Calculated properties

formula; symmetry; system; theory; remark; result
Hf2CuSb3; P-4m2; r2SCAN structure; LAK; -; Fermi velocity averaged over the Fermi surface 5.87 ×10⁵ m/s
chlorine-passivated Si(100)-2×1 surface with a single Cl on every dimer atom; -; "Cl atom (bonded to Si of the surface; Cl-surface Si 2.07 Å) of reacted Cl2 (split into 2 × Cl (on Si)), coverage 0.85 per nm²"; r2SCAN ΔSCF on r2SCAN+rVV10 geometries; other products may be lower; Cl 2p3/2 core-electron binding energy (CEBE) from the adsorbate-free substrate's vacuum level on a scale anchored to one measured line 204.94 eV
gas-phase reaction Hf(NEtMe)4 + NH3 → Hf(NH2)(NEtMe)3 + HNEtMe; -; -; ωB97M(2)//PBE0-D3(BJ); "not checked against measurements; the barrier from the reactants' complex may be much higher"; ΔH‡ (298 K), one step, relative to separated reactants 9.4 kJ mol⁻¹
single Ir adatom on Ir(111) with 25% of the surface-layer atoms replaced by Mg; -; -; r2SCAN+rVV10; the added element's arrangement is assumed; "adatom–Ir bond length (shortest) at the most stable site 2.45 Å; height above the topmost atom of the clean surface at the most stable adsorption site 1.41 Å; net atomic charge from Bader analysis at the most stable site -0.30 e; absolute Hirshfeld spin moment of the adatom at its most stable site 0.72 Bohr magnetons"
a free-standing (101) film of 8 cation layers cut from polar orthorhombic (Pca21) ZrO2; -; polar axis c, bare; r2SCAN+rVV10; "not checked against measurements; it may have no barrier to the lower form; only metastable"; "interlayer spacing between cation layers 1 and 2 (numbered from the positively polarized surface) 1.402 Å; interlayer spacing between cation layers 2 and 3 (numbered from the positively polarized surface) 2.013 Å; interlayer spacing between cation layers 3 and 4 (numbered from the positively polarized surface) 1.773 Å; interlayer spacing between cation layers 4 and 5 (numbered from the positively polarized surface) 1.796 Å; interlayer spacing between cation layers 5 and 6 (numbered from the positively polarized surface) 1.889 Å; interlayer spacing between cation layers 6 and 7 (numbered from the positively polarized surface) 1.941 Å"
aqueous conversion of [WO2F(OH)2(H2O)]⁻ (distorted octahedral, singlet) to [WO2F(OH)2]⁻ (square pyramidal, singlet); -; balanced by liquid water; LC-ωPBE-D3(BJ)/SMD//B3LYP-D4 with no outer waters; not checked against measurements; standard Gibbs energy change (ΔG°, 25 °C) -6.7 kJ mol⁻¹
reaction Mo(N(CH3)2)2* + H* → Mo(N(CH3)2)* + HN(CH3)2* on Mo(110); -; -; r2SCAN+rVV10//rev-vdW-DF2; "the same calculation in rev-vdW-DF2 missed its lab check; the saddle is only one stage's, and another may be higher; DFT didn't follow the whole path"; Ea relative to separately adsorbed reactants 1.83 eV
thermal ALD of RhAl on Al/Rh-terminated RhAl(110) from RhF6, then AlH(CH3)2; -; doses: 10 Pa for 2 s then 100 Pa for 10 s, with 5 s purges; a mean-field microkinetic model on optB88-vdW//rev-vdW-DF2 (worse than guessing on published processes); "this model missed its lab check; saturation is unsure, as dense layers rebuild the surface; the cycles deposit an excess of the co-reactant's metal, with solid C favoured; the amount may depend on the film's assumed reach; the co-reactant alone keeps depositing its own metal; the outcome rests on a by-product's vapour pressure, which is very unsure; the cycles swing, perhaps falsely, and their mean is taken"; "net growth per cycle (GPC) of Al at 400 °C 6.1 atoms/nm²; net growth per cycle (GPC) of Rh at 400 °C 0.14 atoms/nm²"
clean RuAl(110); -; "Cl atom (bonded to Al and 2 Ru of the surface; one of 2 alike) of reacted InCl3 (split into ClIn (on Ru) and 2 × Cl (on Al and Ru)), coverage 1.00 per nm²"; RPBE ΔSCF on r2SCAN+rVV10 geometries; "not checked against measurements; other products may be lower"; BE(Cl 2p3/2) + Φ(adsorbate-free surface) − BE(Cl 2p3/2, Cl bonded to In in InCl3 gas) -2.39 eV
La-substituted Al0.75Sc0.25N in the layered hexagonal phase, kept flat, with La at 2.08% cation-site occupancy; -; stress-free, one quasi-random Al35Sc12LaN48 cell; HSE06 on r2SCAN+rVV10 geometries; not checked against measurements; relative energy with respect to the wurtzite phase 137.7 meV per formula unit
reaction Ru(cymene)* + O* → Ru* + cyclo[C(CH(CH3)2)CH(O)CHC(CH3)CHCH]* on Ru(0001); -; cymene: p-cymene; harmonic transition-state theory on rev-vdW-DF2; "this method missed its lab check on barriers; the saddle is only one stage's, and another may be higher; DFT didn't follow the whole path"; "lg(kf/s⁻¹) at 200 °C, site-normalised, unit coverages -9.8; lg(kf/s⁻¹) at 300 °C, site-normalised, unit coverages -6.0; lg(kf/s⁻¹) at 400 °C, site-normalised, unit coverages -3.4; log₁₀(k_−1/s⁻¹), reverse step, per site with θ = 1 for each reacting adsorbate, T = 300 °C 4.9"
hydrogenated amorphous silicon carbonitride (a-SiCN:H, 39 at.% H, Si36N22C28H54 cell); -; reaction Si-CH3 + H2O → Si-OH + CH4 of one molecule with one Si-CH3 bond, at one 1.85 Å bond picked for a low product, with the attacked Si bonded to 2 N and 2 C, and the leaving C to 3 H and 1 Si at angles of 108°, 110° and 114° to the bond, in the product; r2SCAN+rVV10; the glass is a bond-switching model; interatomic distance from the attacked Si center to the O of the reacting molecule 1.65 Å